When a copper germanide(100) slab (I4/mmm, no. 139) (t_film = 3.7 Å) is calculated with DFT (LDA), the density of states within about 0.2 eV of the Fermi energy is 0.356 states/eV per atom.
We ran DFT-PBEsol on a Ti5WRu6(001) slab (Immm, no. 71) (t_film = 12.9 Å) and found that its WF is 4.6 eV.
We ran HSE06+D3 on a sheet of GaSeF (Pnnm) (2 layers) and found that its conduction band minimum below the vacuum level is 4.4 eV.
When ordered AuAl0.5Ga0.5GeSe4 (C2, no. 5) is calculated with SCAN0, the calculated Eg is 2.5 eV.
When a copper germanium sulfide(100) slab (Imm2, no. 44) (t_film = 5.6 Å) is calculated with DFT-PBEsol, the density of states within about 0.2 eV of the Fermi energy is 0.290 states/eV per atom.
We ran r2SCAN+SOC on Hf3TaNb3C7 (Cm) and found that its density of states within about 0.4 eV of the Fermi energy is 0.268 states/eV per atom.
We ran WC on LaFeSi3 (I4mm, no. 107) and found that its density of states within about 0.4 eV of the Fermi energy is 0.468 states/eV per atom.
We ran DFT-PBEsol on YNiAl2 (Cmcm) and found that its K0 is 98 GPa.
We ran DFT (r2SCAN) on a neutral H interstitial in NiB (C2/c) (32-atom cell) and found that its density of states within about 0.4 eV of the Fermi energy is 0.432 states/eV per atom.
We ran HISS on a Pd3Se(100) slab (Cmcm, no. 63) (t_film = 11.5 Å) (remark: doubtful: it includes the strain energy of another functional's geometry) and found that its specific surface energy is 1.2 J m⁻².
We ran optPBE-vdW on ordered InP0.2As0.8 (I4/mmm, no. 139) and found that its density of states within about 0.2 eV of the Fermi energy is 0.553 states/eV per atom.
We ran DFT (r2SCAN) on Cd2ZnO3 (Imm2, no. 44) and found that its length of lattice vector a is 3.421 Å, its lattice parameter b is 10.41 Å and its c-axis length is 4.923 Å.
When arsenic incorporated on the sulfur sublattice (As_S) (site 3 of 4) in Pb4Sn3S4Se3 (Cm, no. 8) (site fraction 1/12) is calculated with hybrid DFT (HSE06) (remark: doubtful: it includes the strain energy of another functional's geometry), the substitutional energy is 1.2 eV.
We ran hybrid DFT (HSE06) on lithium incorporated on the aluminum sublattice (Li_Al) in Pt3Al (I4/mcm, no. 140) (site fraction 1/8) (remark: doubtful: the cell's symmetry or starting geometry may have kept it from a lower structure) and found that its density of states within about 0.4 eV of the Fermi energy is 0.496 states/eV per atom.
We ran hybrid DFT (HSE06) on a neutral bismuth-on-europium antisite defect (Bi_Eu) in EuBi2O4Cl (P4/mmm, no. 123) (32 atoms/cell) and found that its density of states within about 0.4 eV of the Fermi energy is 0.000 states/eV per atom, its net μ_spin per cell is 18 μB and its maximum local spin moment is 5.987 μB.
We ran DFT (r2SCAN) on a neutral chlorine vacancy (V_Cl) in CsCdTlCl6 (P312, no. 149) (27 atoms/cell) and found that its net μ_spin per cell is 1 μB and its maximum local spin moment is 0.286 μB.
When a neutral Ga vacancy in Y2GaSnGe (P21/m) (30-atom cell, from the pure elements) is calculated with hybrid DFT (HSE06) (remark: doubtful: it includes the strain energy of another functional's geometry), the formation energy E_f is 1.0 eV.
We ran DFT (r2SCAN) on a Co2Pt2Ni3(11-20) slab (R3m, no. 160) (t_film = 5.2 Å) and found that its mean NN distance is 2.392 Å, its film thickness t from the outermost nuclear positions is 4.104 Å and its separation of the closest pair of atoms is 2.289 Å.
We ran WC on a ScInZnSe3(100) slab (P21/m, no. 11) (t_film = 14.6 Å) and found that its conduction band minimum below the vacuum level is 3.9 eV.
When Ba4Cu3 (C2/m, no. 12) is calculated with hybrid DFT (HSE06), the elastic Debye temperature θD is 134.0 K.
When a CoNiAs(010) slab (Pnma, no. 62) (t_film = 3.5 Å) is calculated with DFT-PBEsol, the magnetic moment is 0.4 Bohr magnetons per atom.
When Hf3Ti3VN7 (R3m, no. 160) is calculated with PET-OMat-S (machine-learned potential), the ΔEf is -1.7 eV per atom.
When the (100) surface of CaGeO3 perovskite (Pnma) (8.0 Å film) is calculated with vdW-DF3-opt2, the ionization energy is 6.5 eV.
We ran hybrid DFT (HSE06) on the (110) surface of Ca3MgIn4 (P4/mmm) (10.5 Å film) (remark: doubtful: it includes the strain energy of another functional's geometry) and found that its specific surface energy is 0.6 J m⁻².